crystal  space group  case  method  remark  result
alpha-Al2O3  R-3c  Ca–Si defect pair (Ca_Al–Si_Al), charge +1, spin 1/2, about C1 symmetry, nucleus: Al with 6 O at 1.80 to 2.01 Å, 2.0 Å from the atom with the most spin  HSE  the isotropic part lacks core polarization  aluminum-27 A-tensor principal value closest to zero -13.7 MHz; intermediate-magnitude principal value of the ²⁷Al hyperfine tensor -14.8 MHz; largest-magnitude principal value of the ²⁷Al hyperfine tensor -15.9 MHz
near-interface H_i at the GaN(0001)/pseudomorphic Al0.5Ga0.5N interface  -  0.1 Å into the Al0.5Ga0.5N from interface 2, the N face, (000-1), of GaN against Al0.5Ga0.5N, bonded to 1 Ga + 1 N at charge +1, bonded to 2 Al + 1 Ga at charge -1  HSE  one site in one model; this method missed its lab check  spacing of the (q/q−1) and (q+1/q) charge transition levels, U_eff = ε(q/q−1) − ε(q+1/q), at q = 0 -1.84 eV
amorphous In-Zn-O with In:Zn = 1:2  -  In atom (bonded to 5 O; 3.12 Å from the defect) at an O vacancy holding one H (charge -1; as H on metal; the missing O was bonded to 2 In and 2 Zn; nearest metals In at 1.9 Å, Zn at 2.1 Å, Zn at 2.1 Å, In at 2.2 Å and Zn at 3.5 Å)  HSE06 on r2SCAN geometries  such values missed their lab check, which had only other elements; a learned potential made the glass; it may ionize in a larger cell; metals trap two of the electrons, and in HSE06 such forms are almost never as stable as charge +1  quadrupole coupling constant C_Q of ¹¹⁵In 146 MHz
Ba/Nb co-doped tetragonal Hf0.5Zr0.5O2 (P42/nmc) with 6.25% Ba and 12.5% Nb on the cation sites  -  stress-free, Hf13Zr13Nb4Ba2O64 SQS supercell, one configuration  r2SCAN+rVV10  this method missed its lab check; the tetragonal cell is distorted, and is tetragonal only on average; the cell is held, and may deform if free  mean static k value at fixed strain 39.2; minimum principal value of the static relative permittivity tensor at fixed strain 19.5; second-largest principal static permittivity at constant strain 38.9; largest principal static εr at constant strain 59.2
reaction of RuOF4 with SiHCl3 to form RuO(SiCl3)F3 and HF in the gas phase  -  -  ωB97X-D3(BJ)  a species has a lower, rearranged form  entropy of reaction at 298 K and 1 bar -9.1 J/(mol K); ΔZPE_rxn -3.4 kJ mol⁻¹
Ni(CO)4(g) + 4 O3(g) → Ni(s) + 4 CO2(g) + 4 O2(g)  -  -  ωB97M-V with measured sublimation enthalpies  this method missed its lab check  enthalpy change of the reaction at 298 K -18.38 eV
wurtzite AlN  P63mc  Li on Al's site next to interstitial H, charge 0, spin 1/2, about Cs symmetry, nucleus: Al with 4 N at 1.88 to 1.90 Å, 4.63 Å from the atom with the most spin, mean of 2 alike  r2SCAN on HSE06 geometries  -  e²qQ/h of ²⁷Al -1.99 MHz; net unpaired spin inside the atomic Voronoi polyhedron 0.004 electrons
(2×1) Ge(100) with H on every dimer atom, one each, after 4.7 nm⁻² of the H is displaced by F  -  removal of one surface atom as GeF(g), 1.28 nm² surface cell  rev-vdW-DF2//r2SCAN+rVV10  not checked against measurements; an upper bound  energy required for removal at the least strongly held site found, any ligands being taken from the surface 3.61 eV